DFT results

Compound, Space group, Method, Remark, Result
MnFeCo2, P4/mmm, "Meep, on r2SCAN", -, extinction ratio of the wire-grid polariser at a wavelength of 193 nm 9.8 dB; optical transmission through the wire-grid polarizer (WGP) at 193 nm 25 %
orthorhombic Na₆FeO₄, "Cmc2₁, No. 36", r2SCAN+U, the magnetic order is undecided, maximum local magnetic moment 3.22 μB; net magnetization 0.32 T; energy of the lowest non-ferromagnetic order relative to the ferromagnetic state -1 meV per magnetic atom